gas-phase reaction IrCl(CO)2 → Ir(CO)2 + Cl by PBE0-D3(BJ) => reactant Ir-Cl distance to the leaving group 2.210 Å, summed Wiberg-Mayer bond order to the departing ligand 0.61, relaxed force constant of the cleaved bond, before cleavage 282 N/m, net Bader charge on the leaving group in the reactant -0.49 e, vertical bond dissociation energy, electronic energy only 511 kJ/mol